DFT results

harmonic transition-state theory on optB88-vdW//rev-vdW-DF2 predicts that the reaction Rh(cyclo[CH2CH2CHCHCH2CHCHCH])(Cp)* → Rh(Cp)* + cyclo[CH2CH2CHCHCH2CHCHCH]* on Rh(211) (remark: the same calculation in rev-vdW-DF2 missed its lab check on barriers; the barrier may be far too high, as the path may not begin at the reactant's lowest pose) has a log₁₀ of the forward rate constant k$_{f}$ (s⁻¹) at 200 °C of 5.2, a log₁₀ of the forward rate constant k$_{f}$ (s⁻¹) at 300 °C of 6.7, a log₁₀ of the forward rate constant k$_{f}$ (s⁻¹) at 400 °C of 7.8 and a log10 of the reverse rate coefficient in s⁻¹ per surface site at 300 °C, for unit coverages of the reacting species of -0.1.
TASK gives bcc elemental tantalum (remark: not checked against measurements) a product of bulk resistivity and electron mean free path, ρ₀λ, for constant mean free path of 4.41 ×10⁻¹⁶ Ω m².
ωB97M-V/SMD//B3LYP-D4 with no outer waters gives the aqueous conversion of [Ta(C2H3O2)(OH)5]⁻ (octahedral, singlet, ligand bound by 1 carboxyl O) to [TaO(C2H3O2)(OH)3]⁻ (octahedral, singlet, ligand bound by 2 carboxyl O) (balanced by liquid water; ligand, in any protonation state: acetate) (remark: not checked against measurements) a change in standard Gibbs free energy at 25 °C of -5.2 kJ/mol.
r2SCAN meta-GGA gives LiGe in I41/amd (r2SCAN structure) an average Fermi velocity of 8.79 ×10⁵ m/s.
r2SCAN-D4//PBE0-D3(BJ) predicts that the gas-phase reaction BH2(iPr) → BH3 + propene (remark: not checked against measurements) has an enthalpy of reaction at 298 K of 131.4 kJ/mol.
CCSD(T)//ωB97X-D3(BJ) predicts that gaseous SnI4 (name: tin tetraiodide) (remark: not checked against measurements; probably a little low, as the bonds to iodine come out too short) has an EA_v of 1.71 eV and a vertical detachment energy of the anion of 2.85 eV.
r2SCAN meta-GGA gives an O atom (bonded to 1 In and 3 Zn; 3.31 Å from the defect) at an O vacancy holding one H (charge +1; as H on metal; the missing O was bonded to 1 In and 4 Zn; nearest metals Zn at 1.8 Å, Zn at 2.2 Å, In at 2.2 Å, Zn at 2.6 Å and Zn at 2.7 Å) in a-InZnO (In:Zn = 1:5) (remark: such values missed their lab check; a learned potential made the glass; the sign means little, as η is near 1) a C_Q(¹⁷O) of -1.84 MHz and an electric field gradient asymmetry parameter of 0.92.
PBEsol at r2SCAN's lattice gives a C$_{i}$ center in quartz (silicon(IV) oxide) in P3$_{2}$21 (charge -1, C1 symmetry, local vibrational mode: the 2nd highest of 2, an asymmetric Si-C-Si stretch, in a phonon gap) (remark: its lab check passed, but had no case like this) a harmonic vibrational wavenumber of 988 cm-1.
transition-state theory on optB88-vdW//r2SCAN+rVV10 predicts that tetrakis(ethylmethylamido)hafnium adsorbed on a full inhibitor layer of bis(dimethylamino)dimethylsilane (bound by SiMe2(NMe2)2 → SiC4H12N* + C2H6N*; 1.3 per nm²) on bare W(110) slab (supercell area 1.48 nm², p$_{gas}$ = 10 Pa) (remark: not checked against measurements; with estimated vibrations) has a log10(equilibrium coverage) of the molecularly adsorbed species at 250 °C, as a fraction of sites and with reactions neglected of -7.2.
HSE06-D3(BJ)//r2SCAN+rVV10 predicts that the etch step HF(g) → F (on 1 In) + H (on 1 O) (HF splitting its H-F bond, starting over Zn and O) on OH-terminated a-InGaZnO$_{4}$, 6.9 OH/nm² (in-plane supercell area: 1.16 nm2) (remark: not checked against measurements; one patch of a glass that a learned potential made; the surface is metastable, as it has a lower form) has an intrinsic barrier from the adsorbed state of 0.22 eV, a TS energy relative to separated reactants of -0.57 eV and an E$_{a}$,rev of 0.18 eV.
scalar-relativistic r2SCAN predicts that an isolated pair of neutral C and Mg atoms (lowest electronic state found, positive if the Mg end is positive) has an electric dipole moment at an internuclear distance of 0.7 Å of 1.13 D, an electric dipole moment at an internuclear distance of 0.8 Å of 6.43 D, an electric dipole moment at an internuclear distance of 0.9 Å of 6.49 D, an electric dipole moment at an internuclear distance of 1 Å of 6.49 D, an electric dipole moment at an internuclear distance of 1.1 Å of 1.78 D and an electric dipole moment at an internuclear distance of 1.2 Å of 2.50 D.
r2SCAN meta-GGA predicts that an O atom (bonded to 3 In and 1 Ga at 2.09 to 2.38 Å) in a-InGaO (In:Ga = 3:1) (defect-free quenched configuration #4) (remark: such values missed their lab check; a learned potential made the glass; the sign means little, as η is near 1) has a C_Q(¹⁷O) of 2.44 MHz and an electric field gradient asymmetry parameter of 0.93.
r2SCAN with semicore states predicts that an In atom (bonded to 5 O at 2.08 to 2.28 Å) in amorphous multicomponent oxide with In, Ga and Zn cations in a mole ratio of 5:1:6 (defect-free quenched configuration #3) (remark: such values missed their lab check, which had only other elements; a learned potential made the glass) has a ¹¹⁵In quadrupolar coupling constant C_Q of -296 MHz.
DD-PBE0 gives amorphous gallium zinc oxide (1:5 Ga:Zn) with one O replaced by F (on a fourfold-coordinated O site with Zn neighbors at 1.90, 1.95, 1.99 and 2.06 Å in the defect-free host) (remark: a learned potential made the glass; not checked against measurements; one site in one model) an O-vacancy filling reaction energy vs. ½F$_{2}$ (q$_{empty}$ = 0, q$_{filled}$ = +1, E$_{F}$ at CBM, favorable below zero) of -3.58 eV and an O-vacancy filling reaction energy vs. ½F$_{2}$ (q$_{empty}$ = +2, q$_{filled}$ = +1, E$_{F}$ at CBM, favorable below zero) of -5.12 eV.
PBEsol on r2SCAN geometries gives an extra Sn atom in amorphous SiO2 (charge 0, mean over cells' lowest sites) (remark: not checked against measurements; a learned potential made the glass) a formation energy with μ_Sn = E(bulk Sn) of 2.55 eV and a formation energy with μ_Sn set to the energy of an isolated Sn atom of -1.02 eV.
PBEsol (partly with r2SCAN force constants) + T-matrix and Boltzmann transport predicts that a Ce$_{C}$ center in diamond (carbon) (electrically neutral) (remark: the same calculation in r2SCAN missed its lab check; from a small supercell, whose images affect the defect strongly) has a lattice contribution to the thermal conductivity at room temperature with 1 × 10¹⁷ defects per cm³ of 2280 W/(m K), a κ$_{ph}$ (T = 300 K, n$_{def}$ = 1 × 10¹⁸ cm⁻³) of 2090 W/(m K), a lattice thermal conductivity (LTC) with 1 × 10^19 defects/cm^3 at room temperature of 1350 W/(m K) and a phonon thermal conductivity at room temperature and a defect density of 1 × 10²⁰ cm⁻³ of 380 W/(m K).